{"compound": "a single In adatom on graphene", "method": "rev-vdW-DF2", "remark": "the same calculation in r2SCAN+rVV10 missed its lab check on barriers", "lowest hopping diffusion barrier [eV]": 0.059}
{"compound": "isolated Mo adatom on Ru(0001) whose top layer contains Ti at a fraction of 1/4", "method": "PBEsol", "remark": "not checked against measurements; the added element's arrangement is assumed", "lowest hopping diffusion barrier [eV]": 1.575}
{"compound": "one adsorbed N atom on an W(110) substrate", "method": "r²SCAN+rVV10", "remark": "this method missed its lab check on barriers", "lowest hopping diffusion barrier [eV]": 0.766}
{"compound": "isolated Ru adatom on 2 ML of pseudomorphic Zn on Cu(111)", "method": "RPBE", "remark": "not checked against measurements; the adatom is metastable, as it's lower once it enters or rearranges the surface; functionals disagree on its spin; the added element's arrangement is assumed", "lowest hopping diffusion barrier [eV]": 0.871}
{"compound": "isolated Mn atom on 2×1-reconstructed Si(100) with each dimer atom capped by one Cl", "method": "r²SCAN+rVV10", "remark": "this method missed its lab check on barriers; the adatom is metastable, as it's lower once it enters or rearranges the surface; it may sink or react before it hops; may depend on the cell and k-mesh; assumes that the spin changes freely along the path", "lowest hopping diffusion barrier [eV]": 0.418}
{"compound": "a single Au adatom on θ-TaN(0001), with a full layer of NH in the places of the next N", "method": "RPBE", "remark": "the same calculation in r2SCAN+rVV10 missed its lab check on barriers; the program warned about an electronic state; an idealized termination", "lowest hopping diffusion barrier [eV]": 0.005}
{"compound": "a single Mo adatom on Ta(100)", "method": "RPBE", "remark": "the same calculation in r2SCAN+rVV10 missed its lab check on barriers", "lowest hopping diffusion barrier [eV]": 1.381}
{"compound": "lone Mo adatom on an Pd-doped Mo(110) surface (1/4 of top-layer sites substituted)", "method": "RPBE", "remark": "not checked against measurements; the added element's arrangement is assumed", "lowest hopping diffusion barrier [eV]": 1.201, "barrier for replacement of a surface-layer atom by the adatom (exchange process) [eV]": 0.909}
{"compound": "a single Co adatom on Co(0001) with Zn in a quarter of its top layer", "method": "r²SCAN+rVV10", "remark": "not checked against measurements; the added element's arrangement is assumed", "lowest hopping diffusion barrier [eV]": 0.621}
{"compound": "a single Ni adatom on bare AlN(10-10)", "method": "r²SCAN+rVV10", "remark": "this method missed its lab check on barriers; assumes that the spin changes freely along the path; functionals disagree on its spin", "lowest hopping diffusion barrier [eV]": 0.317, "second-lowest directional hopping barrier for surface diffusion [eV]": 1.475}
{"compound": "single Ir adatom on Ir(111) with the in-plane lattice expanded by 1.5% in both directions", "method": "PBEsol", "remark": "not checked against measurements", "lowest hopping diffusion barrier [eV]": 0.555}
{"compound": "lone Ru ad-atom directly on GaN(10-10), with no layer in between", "method": "rev-vdW-DF2", "remark": "the same calculation in r2SCAN+rVV10 missed its lab check on barriers", "lowest hopping diffusion barrier [eV]": 0.273, "second-lowest directional hopping barrier for surface diffusion [eV]": 1.302}